Computed values

## Ru₂Si/Si(110) Schottky contact, with In segregation
r2SCAN meta-GGA results
interface energy: -0.0811 J/m²

## D019 Ti₃Al(0001) deposited on K2NiF4-type Ba₂ZrS₄(001)
r2SCAN+rVV10 results
remark: this method failed a lab check: work of separation
work of separation: 1.78 J/m²

## Cmcm CrB(021) on R-3c Ga2O3(0001)
r2SCAN+rVV10 results
remark: this method failed a lab check: work of separation
work of separation: 2.69 J/m²

## cubic LaAlO₃(110) deposited on monoclinic Bi₂Se₃O₁₀(100)
r2SCAN+rVV10 results
work of separation: 0.739 J/m²
shortest distance across: 1.99 Å
interface dipole: -0.818 eV